Computed values

Compound  Symmetry  System  Functional  Remark  Result
bare AlN(10-10) surface  -  Ti atom (bonded to 4 Cl, and to 2 N of the surface) of intact adsorbed TiCl4, adsorption density 1.08 nm⁻²  r²SCAN ΔSCF on r²SCAN+rVV10 geometries  not checked against measurements; partly dissociated, with a bond stretched by over 18%; less sure for a transition metal in a compound  Ti 2p3/2 initial-state shift vs. Ti bound to 4 Cl in TiCl4(g) -0.43 eV
(111) face of bare rhodium  -  ordered monolayer of the thiol C4H10S (R-SH → RS* + ½ H2, R = butyl), 4.02 × 10¹⁴ molecules/cm², 1 per cell  rev-vdW-DF2  this kind of calculation missed its lab check; such changes were mostly too negative  overlayer-induced change in work function ΔW -1.62 eV
gaseous Ta(SiCl3)Cl4⁺  -  doublet, rearranged, cation of: tetrachloro(trichlorosilyl)tantalum  ωB97X-D3(BJ)  -  R_Ta–Si 3.437 Å; minimum internuclear distance r_min(Ta–Cl) 2.240 Å
pristine CoSi2(111) terminated by a complete Si–Co–Si triple layer  -  surface Si atom (bonded to 3 Co and 2 Si, and to N of the adsorbate; 0.1 Å above the adsorbate-free surface's top heavy atom; one of 2 alike) beside intact adsorbed SiH2(NEt2)2, adsorption density 0.91 nm⁻²  PBEsol ΔSCF on r²SCAN+rVV10 geometries  its lab check passed, but had no case like this; partly dissociated, with a bond stretched by over 18%; at best metastable, as a reacted form is lower  E_B(Si 2p3/2) (E_F = 0, calibrated to one experimental line) 99.64 eV; Si 2p3/2 core-level shift with respect to the substrate line 0.06 eV
amorphous indium gallium oxide with an atomic In:Ga ratio of 1:1  -  In atom (bonded to 4 O and 1 H; to 4 O without the defect; 2.30 Å from the defect) at interstitial H (charge -1; as H on metal; nearest metals In at 1.8 Å, Ga at 2.1 Å, In at 2.3 Å, Ga at 3.3 Å and In at 3.4 Å)  HSE06 on r²SCAN geometries  such values missed their lab check, which had only other elements; a learned potential made the glass; usually not the lowest form at this charge; the sign means little, as η is near 1  ¹¹⁵In NMR quadrupolar coupling parameter C_Q 242 MHz
gas-phase dissociative electron attachment e⁻ + Ta(O)H(OiPr)2 → Ta(O)H(OiPr)⁻ + OiPr  -  -  ωB97M-V//ωB97X-D3(BJ)  not checked against measurements  thermodynamic threshold energy at 0 K 4.38 eV
bare tungsten(110)  -  reaction Hf(NO3)4 → HfN4O12* (with its ring open) at a full inhibitor layer of acetylacetone (enol) (bound by Hacac → C5H7O2* + ½ H2; 2.7 per nm²), less one molecule per cell,, 1.48 nm² supercell, gas pressure 10 Pa  transition-state theory on optB88-vdW//r²SCAN+rVV10  not checked against measurements; an upper limit; its electronic state is in doubt; other bonds change too; with estimated vibrations  log10(r_net / s⁻¹) per site at 150 °C, competing reactions neglected 4.1; log10(r_net / s⁻¹) per site at 250 °C, competing reactions neglected 4.0; log10(r_net / s⁻¹) per site at 350 °C, competing reactions neglected 4.0
amorphous indium zinc oxide with an atomic In:Zn ratio of 1:2  -  Zn atom (bonded to 4 O; to 5 O without the defect; 2.33 Å from the defect) at interstitial H (charge -1; as H on metal; nearest metals Zn at 1.6 Å, Zn at 1.8 Å, Zn at 2.3 Å, Zn at 3.1 Å and In at 3.3 Å)  r²SCAN  not checked against measurements; a learned potential made the glass; usually not the lowest form at this charge; includes a lasting rearrangement of the glass; without the cell's charged background, about 0.2 eV higher per unit of positive charge; with the core hole its sign may differ  ΔE_B(Zn 1s, initial state) with respect to the pristine-film Zn average 0.10 eV; Zn 1s binding energy shift in the initial-state approximation, relative to the same atom without the defect 0.32 eV
Au  Fm-3m  slip by 1/6[11-2] on (111), 3% out-of-plane compression, with work against the resulting constant stress counted in the energy  r²SCAN  not checked against measurements  γ_us (normal relaxation only) 138 mJ/m²; fraction of the full slip at which the generalized stacking fault energy peaks, relaxed only along the normal 0.55; ideal shear strength (atoms relaxed only normal to the slip plane) 2.41 GPa; generalised stacking fault energy at complete slip, with relaxation restricted to the normal direction 62.9 mJ/m²
[Fe(H2O)6]^3+ + C2H2O2S^2- = [Fe(C2H2O2S)(H2O)4]^+ + 2 H2O (aqueous)  -  ligand, in any protonation state: thioglycolate  PBE0-D3(BJ)/SMD//B3LYP-D4 with 12 explicit outer waters  the same calculation in ωB97M-V/SMD missed its lab check; the method's mean absolute error on like measurements is 2.2 log units; a ligand is largely a radical, so the oxidation state is only formal  log10 of the stability constant at 25 °C 18.6
α-Al2O3  R-3c  C on O's site, charge -1, C2 symmetry  RPBE at r²SCAN's lattice  -  ⟨d(C–Al)⟩ over 2 Al neighbors of the defect C 1.875 Å
trigonal Te  P3_121  Ti_i defect  r²SCAN+rVV10 with HSE06 band edges  an unsure finite-size correction; a lower state may be missing; spin-orbit coupling matters here, and is left out; less sure for a partly filled d or f shell; a charge may not be stable; this method missed its lab check  triple donor level (3+/2+) above E_v 0.05 eV; triple donor level (3+/2+) below E_c 0.57 eV; double donor level (2+/+) above E_v 0.28 eV; double donor level (2+/+) below E_c 0.33 eV